DFT results

tetragonal Ti<sub>6</sub>AgIn [#123] was studied in r2SCAN, where its volume per atom equals 17.7 Å^3/atom.
Within r2SCAN, monoclinic LaYScAlO<sub>6</sub> [#7] is found to have a volume per atom of 11.7 Å^3/atom.
Within r2SCAN, YCoSi [Pnma] is found to have a volume per atom of 16.8 Å^3/atom.
cubic Ba<sub>2</sub>TiSnO<sub>6</sub> [#225] was studied in r2SCAN, where its volume per atom equals 13.4 Å^3/atom.